{"compound": "Hf3N4", "space_group": "C2/m", "method": "r2SCAN+rVV10", "density [g/cm³]": 10.77, "energy above competing phases [meV/atom]": 12, "cohesive energy [eV/atom]": 7.54, "expt.": "Hf3N4 (cubic (c-Hf3N4), I-43d): density = 13.06 g/cm³"}
{"compound": "LaY(BO3)2", "space_group": "P1", "method": "DFT-r2SCAN", "density [g/cm³]": 4.85, "cohesive energy [eV/atom]": 7.05}
{"compound": "Fe6BAs2", "space_group": "P-62m", "method": "DFT-r2SCAN", "density [g/cm³]": 7.83, "energy above competing phases [meV/atom]": 66, "cohesive energy [eV/atom]": 4.50, "states at Fermi level [per eV per atom]": 0.47}
{"compound": "Sn4SbTe2", "space_group": "R-3m", "method": "r2SCAN+rVV10", "density [g/cm³]": 6.77, "cohesive energy [eV/atom]": 3.18, "states at Fermi level [per eV per atom]": 0.53}